DFT results

Compound & Case & Method & Remark & Bader charge of Ti (with the core hole, counting its charge) [e] & Adsorbate's gain of Bader electrons with the core hole (which overstates the charge transfer) \\
\hline
OH-terminated anatase TiO$_2$(001) (4.7 terminal OH nm⁻²) & Ti atom (in F2HOTi; bonded to 2 F and O, and to 2 O of the surface) of the adsorbed product of the step O-TiF3* + H2O → O-TiF2(OH)* + HF (earlier: TiF4 binds at O-H and loses F as HF), coverage = 0.78/nm2 & r2SCAN on r2SCAN+rVV10 geometries & the real surface's full reconstruction is left out; the product may have lower forms; less sure, as electrons probably drifted into a level that the hole pulls down & 2.18 & 0.68 \\